{"formula": "non-crystalline In-Zn oxide of metal composition In:Zn = 5:1", "case": "In atom (bonded to 5 O; 3.87 Å from the defect) at an O vacancy holding one H (charge +1; as H on metal; the missing O was bonded to 3 In; nearest metals In at 2.0 Å, In at 2.3 Å, In at 2.3 Å, Zn at 3.0 Å and In at 3.4 Å)", "xc": "r²SCAN", "remark": "not checked against measurements; a learned potential made the glass; without the cell's charged background, about 0.2 eV higher per unit of positive charge; with the core hole its sign may differ", "initial-state In 1s binding energy relative to the average for indium in the defect-free film [eV]": -0.12, "In 1s binding energy shift without final-state effects, relative to the same atom in the absence of the defect [eV]": 0.19}
{"formula": "InP", "sg": "F-43m, #216", "case": "Ni_In substitutional defect at a 90° Shockley partial with In core, Burgers vector 1/6⟨112⟩, line along ⟨110⟩, glide plane (111), core structure: glide set, with the double-period reconstruction, one defect per 16.7 Å of line", "xc": "dielectric-dependent r2SCAN hybrid on r2SCAN geometries", "remark": "the same calculation in r2SCAN missed its lab check in Si; includes the potential of a charged line, which depends on the cell", "dislocation binding energy (positive = attractive), EF at 64% of the gap above the VBM, charge +2 at the core and -1 in the bulk [eV]": 0.38}